According to HSE06@PBE, GeSi$_{5}$N$_{8}$ (R$\bar{3}$m) has a calculated band gap E$_{g}$ of 3.63 eV.
According to revPBE, MnFe$_{2}$Ni$_{9}$ (P4/mmm) (+3% biaxial strain in the (110) plane) has a calculated band gap E$_{g}$ of 0.00 eV.
According to PBE0@PBE, Mg$_{2}$SiGeO$_{6}$ (R3) has a calculated band gap E$_{g}$ of 5.92 eV.
According to PBEsol, BaCaTi$_{2}$O$_{6}$ (Imm2) (+2% biaxial strain in the (001) plane) has a calculated band gap E$_{g}$ of 2.15 eV.
According to PBE0, Cd$_{2}$HgTe$_{3}$ (P3m1) (+2.25% shear strain between [1-100] and [11-20]) has a calculated band gap E$_{g}$ of 1.34 eV.
At the PBE+D3(BJ) level, SiSe2 (Ibam) (-1.2% uniaxial strain along [001]) shows a calculated band gap E$_{g}$ of 1.41 eV. Measurements on unstrained SiSe2 (phase not stated) find a band gap of 2.4 eV.
At the PBE0@PBE level, AlTaO$_{4}$ (C2/m) (-1.2% biaxial strain in the (001) plane) shows a calculated band gap E$_{g}$ of 6.73 eV.
According to WC, InSbNP (P3m1) has a calculated band gap E$_{g}$ of 0.16 eV.
At the r2SCAN+D3(BJ) level, SnCdO$_{2}$ (P4/nmm) (on the lattice of SnZnO2) shows a calculated band gap E$_{g}$ of 0.65 eV.
According to LDA, TiSn3S5Se3 (P3m1) (+2.4% uniaxial strain along [1-100]) (remark: doubtful: the cells may differ in a second way, such as a distortion that only some of them made, so their differences needn't come from the stated change) has a calculated band gap E$_{g}$ of 0.24 eV.
At the r2SCAN+D3(BJ) level, simple cubic Sb shows a calculated band gap E$_{g}$ of 0.00 eV. Measurements on Sb (amorphous) find a band gap of 0.1 eV.
According to PW91+U, SrFe$_{2}$ZrO$_{6}$ (P4/mmm) (at 12 GPa) has a calculated band gap E$_{g}$ of 0.00 eV.